Computed values

Y2Te4O11 (C2/c), holes / HSE06 + SOC / Seebeck coefficient S at T = 300 K and doping concentration 1e+18 cm⁻³: 638 μV K⁻¹ / Seebeck coefficient S at T = 300 K and doping concentration 1e+19 cm⁻³: 441 μV K⁻¹ / Seebeck coefficient S at T = 300 K and doping concentration 1e+20 cm⁻³: 253 μV K⁻¹ / Seebeck coefficient S at T = 300 K and doping concentration 1e+21 cm⁻³: 96 μV K⁻¹
Bi₁₂SnO₂₀ (I23, no. 197), electrons as charge carriers / r2SCAN + SOC / Seebeck coefficient S at T = 300 K and doping concentration 1e+18 cm⁻³: -541 μV K⁻¹ / Seebeck coefficient S at T = 300 K and doping concentration 1e+19 cm⁻³: -344 μV K⁻¹ / Seebeck coefficient S at T = 300 K and doping concentration 1e+20 cm⁻³: -161 μV K⁻¹ / Seebeck coefficient S at T = 300 K and doping concentration 1e+21 cm⁻³: -44 μV K⁻¹